At the DFT (r2SCAN) level, migration of the fluorine interstitial in WSi2 in I4/mmm, tetragonal (at the top of the highest barrier on the 3D diffusion pathway, 2 Si and 2 W neighboring F) shows a vibrational quantum of F for the lower of two modes orthogonal to the reaction coordinate (rigid host) of 56 meV and an energy ħω of the higher of the two F modes transverse to the diffusion path (frozen lattice) of 64 meV. According to DFT (r2SCAN), migration of the fluorine interstitial in MoC in P-6m2, hexagonal (via kick-out of C by F, at the rate-limiting saddle point for 3D diffusion, F coordinated by 4 Mo and 3 C, host C off-lattice) has a vibrational quantum of F for the lower of two modes orthogonal to the reaction coordinate (rigid host) of 61 meV and an energy ħω of the higher of the two F modes transverse to the diffusion path (frozen lattice) of 91 meV.